Simulation summary

monoclinic Mg16IrAs7N24 [Pm, #6] / r2SCANh / atomic volume 12 Å3/atom
monoclinic Ag7(SeO4)4 [Pm, #6] / r2SCAN (remark: the magnetic order is undecided) / net magnetization 0.0 μB per atom
triclinic LiMgMnIn13GaAs16 [P1, #1] / r2SCAN+rVV10 / atomic volume 27 Å3/atom
monoclinic cobalt(III) oxide [C2/m, #12], NSP calculation / r2SCAN+U+rVV10 / calculated min. direct gap 0.98 eV
trigonal MgCuGaSn3As6 [P3m1, #156] / r2SCAN+rVV10 / net magnetization 0.0 μB per atom
PbLu15W7TcO48 [P1] / r2SCANh / calculated VBM–CBM gap 1.4 eV
cubic MgPdIn [F-43m, #216] / PBEsol / atomic volume 21 Å3/atom
triclinic W5TcAs12(001) surface [P1, #1] / RPBE / DFT (RPBE) adsorption energy for H* -0.09 eV / OH adsorption energy (RPBE) 0.28 eV / H adsorption energy minus OH adsorption energy (RPBE) -0.37 eV
trigonal Th2Pa2O9 [P-3m1, #164] / r2SCAN / mass density 9.70 g/cm3 / energy above the convex hull of competing phases 7 meV/atom / cohesive energy per atom 7.86 eV atom⁻¹
rhombohedral lanthanum lutetium oxide [R-3, #148], NSP calculation / HSE06 / atomic volume 16 Å3/atom
NaNb9W4S2 [P4/mmm] / r2SCAN / mean specific surface energy of the Wulff polyhedron 0.81 J/m2 / surface area fraction of the dominant form on the equilibrium crystal shape 74 % / Wulff shape flatness 5.31 / elongation of the equilibrium crystal habit 1 / degree of sphericity of the equilibrium crystal habit 0.59 / formation energy of a 5-nanometer particle -0.135 eV atom⁻¹
tetragonal ZnCoS2 [I-42d, #122] / r2SCAN+rVV10 / formation enthalpy -0.7 eV atom⁻¹